Calculations on the (100) surface of ZrAl2Si (I4/mmm) (3.8 Å film) with r²SCAN yield a density of states within about 0.2 eV of the Fermi energy of 0.877 states/eV per atom.

With r²SCAN, we obtain for a (101)-oriented surface of tetragonal Ca5Ag (P4/mmm) (11.0 Å film) a density of states within about 0.2 eV of the Fermi energy of 1.184 states/eV per atom.

With PBEsol, we obtain for a (100)-oriented surface of tetragonal SnZn2Sb2 (I4cm) (8.3 Å film) a density of states within about 0.2 eV of the Fermi energy of 0.319 states/eV per atom.

With PBEsol, we obtain for a (10-10)-oriented surface of trigonal IrCo (P-3m1) (9.2 Å film) a density of states within about 0.2 eV of the Fermi energy of 1.360 states/eV per atom, a spin polarization near the Fermi level of -20.33 % and a maximum spin magnetic moment on a single atom of 1.843 Bohr magnetons.